DFT results

r2SCAN predicts that LiRhNiGa (F-43m) has an incompressibility of 156 GPa. r2SCAN predicts that TaCoSi (F-43m) has a Voigt–Reuss–Hill shear modulus of 124.8 GPa, a Young's modulus (Voigt–Reuss–Hill average) of 314.9 GPa, a structural energy difference relative to the Pnma form of 62.18 meV/atom, a polycrystalline Poisson's ratio ν (Hill average) of 0.261 and a polycrystalline longitudinal elastic wave velocity v_l of 6.163 km s⁻¹.